a WSi2(110) contact on La2O2Te(103), fit 4 was studied in r2SCAN+rVV10 with HSE06 band edges (remark: this method failed a lab check: a barrier's change between two metals on one substrate), where its electron barrier equals 1.28 eV and its hole barrier equals 1.34 eV.
Ru(0001) on TiO2(101) (anatase structure) was studied in r2SCAN+rVV10 with HSE06 band edges, where its electron barrier equals 0.231 eV. Experiment gives Ru on TiO2 (rutile) a Schottky barrier for electrons of 0.1 eV (n-type, in air).
a Pd(110) contact on In2Ge2O7(110) was studied in r2SCAN+rVV10 with HSE06 band edges (remark: this method failed a lab check: a barrier's change between two metals on one substrate), where its electron barrier equals 0.583 eV and its hole barrier equals 3.29 eV.
the Ir(111)/fluorite-type SrF2(111) interface was studied in r2SCAN+rVV10 with HSE06 band edges, where its electron barrier equals 4.23 eV.
a ZrH2(112) contact on SnO(001) was studied in r2SCAN+rVV10 with HSE06 band edges (remark: this method failed a lab check: a barrier's change between two metals on one substrate), where its electron barrier equals -0.311 eV and its hole barrier equals 0.553 eV.
a NiTe2(0001) contact on rhombohedral InSe(0001) was studied in r2SCAN+rVV10 with HSE06 band edges (remark: this method failed a lab check: a barrier's change between two metals on one substrate), where its electron barrier equals 0.0907 eV and its hole barrier equals 1.03 eV.
Within r2SCAN+rVV10 with HSE06 band edges, Co(0001) on LiCl(001) (rock salt structure) is found to have an electron barrier of 3.75 eV.
1L-WSSe (S side down) in contact with RhTe2 was studied in r2SCAN+rVV10 with HSE06 band edges (remark: this method failed a lab check: a barrier's change between two contacts, against spectra), where its electron barrier equals 0.873 eV and its hole barrier equals 1.06 eV.
Within r2SCAN+rVV10 with HSE06 band edges, a TiIr3(110) contact on Cu3NbSe4(110), fit 2 (remark: this method failed a lab check: a barrier's change between two metals on one substrate) is found to have an electron barrier of 1.13 eV and a hole barrier of 1.02 eV.
a TiN(100) contact on MgGeAs2(001) was studied in r2SCAN+rVV10 with HSE06 band edges (remark: this method failed a lab check: a barrier's change between two metals on one substrate), where its electron barrier equals 1.27 eV and its hole barrier equals 0.242 eV.
Within r2SCAN with HSE06 band edges, the MoSi2/BP(001) interface (remark: this method failed a lab check: a barrier's change between two contacts on one III–V crystal; this method failed a lab check: a barrier's change between two nitrides or other such compounds on Si or Ge) is found to have an electron barrier of 1.53 eV and a hole barrier of 0.417 eV.
Within r2SCAN with HSE06 band edges, the Cd/Si(100) interface is found to have an electron barrier of 0.602 eV and a hole barrier of 0.517 eV. Experiment gives Cd on Si a Schottky barrier for electrons of 0.78 eV (n-type Si, electrochemically deposited polycrystalline metal, I-V).
a LaTe(100) contact on AlInN2(010) [wurtzite (10-10)] was studied in r2SCAN+rVV10 with HSE06 band edges (remark: this method failed a lab check: a barrier's change between two metals on one substrate), where its electron barrier equals 0.681 eV and its hole barrier equals 1.83 eV.
a Ni2Si(001) contact on Ba3W2O9(01-12) was studied in r2SCAN+rVV10 with HSE06 band edges (remark: this method failed a lab check: a barrier's change between two metals on one substrate), where its electron barrier equals 1.06 eV and its hole barrier equals 3.86 eV.
Within r2SCAN with HSE06 band edges, RuO2 on GaP(110) (remark: this method failed a lab check: a barrier's change between two contacts on one III–V crystal; this method failed a lab check: a barrier's change between two nitrides or other such compounds on Si or Ge) is found to have an electron barrier of 1.23 eV and a hole barrier of 1.01 eV.
Within r2SCAN+rVV10 with HSE06 band edges, a Fe3Si(100) contact on AgCuS(010) (remark: this method failed a lab check: a barrier's change between two metals on one substrate) is found to have an electron barrier of 0.458 eV and a hole barrier of 0.671 eV.
Within r2SCAN+rVV10 with HSE06 band edges, the Sn(100)/SiO2(100) (rutile type) interface is found to have an electron barrier of 2.05 eV.
Within r2SCAN+rVV10 with HSE06 band edges, Pm-3m YB6(110) on Amm2 BaTiO3(010) (remark: this method failed a lab check: a barrier's change between two metals on one substrate) is found to have an electron barrier of 0.312 eV and a hole barrier of 3.20 eV.
Fm-3m Au(111) on R-3c AlF3(01-12) was studied in r2SCAN+rVV10 with HSE06 band edges (remark: this method failed a lab check: a barrier's change between two metals on one substrate), where its electron barrier equals 2.42 eV and its hole barrier equals 8.33 eV.
an Ir2P(110) contact on Ba3V2O8(01-12) was studied in r2SCAN+rVV10 with HSE06 band edges (remark: this method failed a lab check: a barrier's change between two metals on one substrate), where its electron barrier equals 1.75 eV and its hole barrier equals 3.60 eV.
Within r2SCAN+rVV10 with HSE06 band edges, a hexagonal C(0001) contact on RbCaF3(100) (remark: this method failed a lab check: a barrier's change between two metals on one substrate) is found to have an electron barrier of 4.99 eV and a hole barrier of 3.73 eV.
Within r2SCAN+rVV10 with HSE06 band edges, a W2C(010) contact on MgV2O6(001) (remark: this method failed a lab check: a barrier's change between two metals on one substrate) is found to have an electron barrier of 0.527 eV and a hole barrier of 3.45 eV.
Within r2SCAN+rVV10 with HSE06 band edges, 1L-Sb2Te3 in contact with RuAl(110) (remark: the sheet didn't stay whole; this method failed a lab check: a barrier's change between two contacts, against spectra) is found to have an electron barrier of -0.132 eV and a hole barrier of 0.866 eV.
Within r2SCAN+rVV10 with HSE06 band edges, a RuAl(100) contact on Sr2Ta2O7(010) (remark: this method failed a lab check: a barrier's change between two metals on one substrate) is found to have an electron barrier of -0.102 eV and a hole barrier of 4.46 eV.